Calculated properties

C4H7BrINS2 (Cc, #9) | r2SCAN+rVV10 | effective hole mass along a direction 2° from the a axis 1.9 m_e | m*h,b 2.8 m_e | m* of holes at 2° from the normal to (001) 19 m_e